Calculations on the ligand transfer F* + AlCl(CH3)2 → Cl* + AlF(CH3)2, which hands Cl to a top Hf atom (originally bonded to 5 F and 3 O; already with 1 Cl in place of as many F) on surface-fluorinated monoclinic HfO2(-111) (F coverage: 18.3 atoms/nm²) (periodic surface cell, 1.31 nm² in area) with HSE06-D3(BJ)//r²SCAN+rVV10 (remark: not checked against measurements; the ligand ends on another atom; the starting surface has a lower form; the surface is metastable, as it has a lower form) yield an E(separated products) − E(most strongly bound state found) of 2.03 eV.
Calculations on the product complex of the gas-phase ligand exchange ScCp3 + AlCl3 → ScCp2Cl + AlCpCl2 (multiplicity: singlet) with r²SCAN-D4//ωB97X-D3(BJ) (remark: not checked against measurements) yield an enthalpy change from the free reactants at 298 K of -167.3 kJ mol⁻¹.
Calculations on the loss of one O atom from adsorbed O3 to the Ir(111) surface, leaving O2* and O*, at a PF3 precoverage of 2.9 per nm² (slab area 1.03 × 10⁻¹⁴ cm² per cell) with harmonic transition-state theory on r²SCAN+rVV10//rev-vdW-DF2 (remark: the same calculation in rev-vdW-DF2 missed its lab check on clean surfaces' barriers; a stray imaginary mode, so a lower structure may lie near; an adsorbed state may be short-lived; it may split as it lands; no saddle, as the path falls straight to the products) yield a log10 of the rate constant of the forward reaction in s⁻¹ at 200 °C of 12.0, a log10 of the rate constant of the forward reaction in s⁻¹ at 300 °C of 12.0 and a log10 of the rate constant of the forward reaction in s⁻¹ at 400 °C of 12.0.
Calculations on the reaction SiFI2* → SiFI* + I* on Si-terminated ZrSi2(021) (axes c < a < b) with rev-vdW-DF2 (remark: not checked against measurements) yield a reaction energy for separately adsorbed reactants and products of -0.96 eV.
Calculations on the reaction O-Co(C5H5)* + HCOOH → O-Co(O2CH)* + CpH (co-reactant's ligand exchange; following O-H* + CoCp2 → O-Co(C5H5)* + CpH; the grafted Co is bonded to one O and one OH of the surface) on SiO2(101) surface (α-cristobalite) bearing 4.9 OH/nm² as single silanols (slab model with a 1.63 nm² lateral cell) with HSE06-D3(BJ)//r²SCAN+rVV10 (remark: not checked against measurements; its electronic state is in doubt; the reference surface isn't in its lowest form) yield an energy of adsorption before reaction, with negative values for bound states of -0.80 eV, a reaction energy ΔE, separated reactants → separated products of -0.40 eV, a reaction energy at the most stable site found, from separated reactants to separated products of -0.49 eV and a product-complex energy relative to the separated reactants (products adsorbed, not yet desorbed) of -0.59 eV.
With r²SCAN+rVV10, we obtain for the etch step (*GeH)(*Si)2Si(OH) + HF(g) → (*Si)2SiF(OH) + *GeH2 (HF breaking the Si-Ge dimer bond) on OH/H-terminated Si0.5Ge0.5(100) (OH on dimer Si, H on dimer Ge, on alternate sides of the row) (one Si whose initial neighbour distances are O 1.66, Si 2.35, Si 2.37, Ge 2.47 Å, in a 1.22 nm² cell) (remark: one random arrangement of the alloy) a difference in zero-point energy between the transition state and the adsorbed state (TS minus adsorbed) of -0.09 eV, a zero-point correction to the apparent activation barrier, measured from the separated reactants of -0.01 eV, a zero-point correction to the adsorption energy before reaction of 0.08 eV and a zero-point contribution to the reaction energy, referenced to the separated reactants and taken to the product of 0.03 eV.
Calculations on the gas-phase ligand exchange Rh(Me-amd)(CO)2 + Si2H6 → RhH(CO)2 + CH3NC(CH3)N(CH3)SiH2SiH3 (Me-amd: N,N'-dimethylacetamidinate) with ωB97X-D3(BJ) yield a d(Rh–H) of the new bond in the first product of 1.52 Å, a BO_Mayer(Rh–H) of the new bond in product 1 of 0.92, a Hirshfeld atomic charge of rhodium in product 1 of 0.08 e, a distance between the newly bonded Si and N atoms in the second product of 1.77 Å, a MBO of the newly formed Si–N bond in product 2 of 1.12 and a Si Hirshfeld charge (reaction site, product 2) of 0.25 e.
Calculations on an H atom (neighbours In at 1.83 Å (which has 5 O); nearest O at 2.69 and 2.75 Å) at an O vacancy holding one H (charge 0; as H on metal; the missing O was bonded to 1 In, 1 Ga and 1 Zn; nearest metals Zn at 2.3 Å, Ga at 2.4 Å, In at 2.6 Å, Ga at 2.9 Å and Zn at 3.1 Å) in amorphous In-Ga-Zn oxide (In:Ga:Zn = 1:4:1) with LAK on r²SCAN geometries (remark: a learned potential made the glass; this form is never the stable one in HSE06) yield a s-channel spin population in the atom's projector augmented-wave sphere of 0.003 electrons.
With LDA on r²SCAN+rVV10 geometries, we obtain for an isolated slab with 6 metal-atom layers built from bulk ferroelectric Pca21 HfO2 in the (111) orientation (polar axis along c, 1×2 supercell (90 Å²) with 2 OH⁻ adsorbed on the positive surface and 2 H⁺ on the negative surface, 2 Y substituting for Hf and 1 oxygen vacancy, dopants in the outermost cation layer of the negative polar surface) (remark: the same calculation in r2SCAN+rVV10 missed its lab check) an Y segregation energy relative to the slab centre (negative if favourable) of -1.152 eV per Y.
With HSE06 on r²SCAN geometries, we obtain for Bi_As at the Ga-core Lomer edge dislocation in gallium arsenide (F-43m, no. 216) (Burgers vector 1/2⟨110⟩, line along ⟨110⟩, glide plane (001), core structure: 5/7 ring, one defect per 16.0 Å of line) (remark: not checked against measurements; the crystal between the cell's cores is strongly sheared) a lowest-formation-energy charge state in the dislocation core, E_F − E_V = 47% of E_g of 0.00 e and a stable q (bulk site, E_F 47% of the way from VBM to CBM) of 0.00 e.
Calculations on polar orthorhombic (Pca21) HfO2 with Y on 6.25% of the cation sites and compensating vacancies on 1.56% of the O sites (lattice-matched to the polar phase's (111) plane under -2% biaxial strain, own minimum-energy orientation, cation disorder from a single Hf30Y2O63 SQS) with r²SCAN+rVV10 yield a cell volume per cation of 32.78 Å^3 and an average in-plane stress (positive = tensile, negative = compressive) of -8.0 GPa.
Calculations on SiH3SiH2* on Mo(110) with C5H5 preadsorbed at 2.3 nm⁻² (slab area 1.75 × 10⁻¹⁴ cm² per cell) with rev-vdW-DF2 (remark: this method missed its lab check on clean surfaces; an adsorbate has partly split; an adsorbed state may be short-lived) yield a formation energy referenced to gas-phase SiH4 and H2 of -3.63 eV.
Calculations on a neutral C atom on Si's site in clean Si(001)-2×1, strained by +3.0% in its plane (simulation box cross-sectional area: 2.51 nm2) with r²SCAN+rVV10 (remark: this method missed its lab check; a bare dimer is flat rather than buckled in some state; on this stretched face a flat dimer may be lower) yield an energy to move the atom from the ninth to the sixth atomic layer, negative if favourable of -0.05 eV.
Calculations on the aqueous cleavage of the Mo-O bond of MoO2(OH)-OMoO2OH (a cluster model of MoO3) by HF2⁻ (4 further explicit waters, etchant at 1 mol/L, an alternative to the lowest path found, a path on which the metal first binds the new group) with LC-ωPBE-D3(BJ)/SMD//B3LYP-D4 (remark: this method missed its lab check; the metal has fewer neighbors than in many solids, so may react far more easily than its film; the metal may hold too few waters; ωB97M-V's barriers on metals are below measured ones; forms with a further bridge, which can be much lower, were left out) yield a ΔG‡ at 25 °C (maximum rise in G from the reactants or any prior minimum) of 27.1 kJ mol⁻¹.
With r²SCAN+rVV10, we obtain for carbon (P6_3/mmc, no. 194) (layered graphitic form, fully relaxed shear deformation on the (10-10)[-12-10] slip system) (remark: past the first instability in r2SCAN+rVV10) a true (Cauchy) shear stress when sheared by 21% of 88.9 GPa, a true (Cauchy) shear stress when sheared by 24.5% of 100.4 GPa, a true (Cauchy) shear stress when sheared by 25.4% of 102.7 GPa, a true (Cauchy) shear stress when sheared by 26.2% of 105.3 GPa, a true (Cauchy) shear stress when sheared by 28% of 109.9 GPa and a true (Cauchy) shear stress when sheared by 31.5% of 113.5 GPa.
Calculations on an ordered monolayer of the phosphonic acid C8H19O3P (R-PO(OH)2 → RPO3H* + H*, R = octyl, H* on a surface anion) on unfunctionalized GaN(10-10) (areal density 3.04 nm⁻², 1-molecule supercell) with BEEF-vdW on rev-vdW-DF2 geometries (remark: not checked against measurements; protons moved, so the layer isn't quite the equation's product) yield a reaction energy per molecule relative to the uncoated surface and gas-phase molecules (negative = favorable) of -5.28 eV.
With r²SCAN ΔSCF, we obtain for a Ti atom (bonded to 3 N at 2.04 to 2.10 Å and 2 O at 2.12 to 2.19 Å; 3.8 Å from the defect's centre; in the electrode's outer plane that the polarization points towards) at Cl on O's site (1.6 Å into the orthorhombic Hf0.5Zr0.5O2 from the electrode's outer plane that the polarization points towards) in a stack of o-phase Hf0.5Zr0.5O2 MIM stack with TiN(111) as both electrodes (remark: atoms' shifts narrowly missed their lab check; one small model of the interface; includes a wider rearrangement of the stack; atoms move off their sites; the stack's own moments are left out) a XPS binding-energy shift of Ti 2p from the same atom's defect-free value of -0.21 eV.
With r²SCAN + harmonic transition-state theory, we obtain for interstitial P diffusion in tantalum (Im-3m, no. 229) (exposed to P2 at 1 bar, extrapolated from infinite dilution, ignoring compound formation) (remark: not checked against measurements; beyond the dilute limit, so only a formal value) a log₁₀[Φ/(atoms m⁻¹ s⁻¹)] at 100 °C of 15.6, a log₁₀[Φ/(atoms m⁻¹ s⁻¹)] at 400 °C of 16.7 and a log₁₀[Φ/(atoms m⁻¹ s⁻¹)] at 800 °C of 17.3.
Calculations on an O atom (bonded to 3 In and 1 Ga at 2.11 to 2.19 Å) in amorphous indium gallium oxide with an atomic In:Ga ratio of 1:2 (defect-free quenched configuration #5) with LAK on r²SCAN geometries (remark: such values missed their lab check; a learned potential made the glass) yield an oxygen-17 quadrupolar coupling C_Q of 2.42 MHz.
With rev-vdW-DF2//r²SCAN+rVV10, we obtain for the reaction W(CO)6 → W(CO)5* + CO (neutral ligand's displacement) on hydroxylated (0001) surface of α-Al2O3 with a bridging OH density of 15.3 nm⁻² (slab model with a 1.37 nm² lateral cell) (remark: not checked against measurements; a lower path may exist) a transition-state energy relative to the adsorbed state of 1.66 eV, an E_TS relative to separated reactants of 1.29 eV, a barrier for the back reaction of the adsorbed products of 0.77 eV and an effective energy barrier including the desorption step (largest climb from any state to any later state) of 1.66 eV.
Calculations on a perovskite cell of 8 CaTiO3 units with 5 of its titanium atoms replaced by tin (single quasirandom supercell with P1 symmetry at zero stress, pseudocubic axes a, b, c from shortest to longest) with r²SCAN+rVV10 (remark: this method missed its lab check) yield a soft-mode share of the c-axis lattice permittivity of 0.17.
With HSE06 ΔSCF on r²SCAN+rVV10 geometries, we obtain for a C atom (in C4H10Ga; bonded to 2 H, C and Ga; one of 2 alike) of reacted GaEt3 (split into C4H10Ga (on Ge) and C2H5 (on Ge)) on clean Ge(100)-p(2×2) surface with asymmetric dimers (areal coverage of 0.78 per square nanometer) (remark: not checked against measurements; other products may be lower) a ΔBE(C 1s) relative to C bonded to 2 H, C and Ga in gaseous GaEt3 of -1.40 eV.
With r²SCAN+rVV10, we obtain for the band of the antisymmetric C-H stretch of CH3 bonded to N (the lower in wavenumber of 2 such; 4 modes per cell) at the reacting site after the step Ti(NMe2)4 → Ti(NMe2)3* + NMe2* on O/Ru(0001) at θ = 1/4 ML, hcp hollow sites, (2×2) (computational cell 1.0 nm² in area) (remark: such values missed their lab check in r2SCAN+rVV10; the product may have lower forms) an ω_harm (lowest mode of the band) of 2955 cm⁻¹ and a ν̃_harm of the band's highest-wavenumber component of 2976 cm⁻¹.
Calculations on the protonolysis reaction Co(CH2CHCH2)(CO)3 + (CH3)3CNH2 → Co((CH3)3CNH)(CO)3 + CH3CHCH2 in the gas phase with PW6B95-D3(BJ)//ωB97X-D3(BJ) (remark: the same calculation in ωB97M-V missed its lab check on activation energies) yield a singlet TS enthalpy relative to isolated reactants (T = 298 K) of 109.8 kJ mol⁻¹.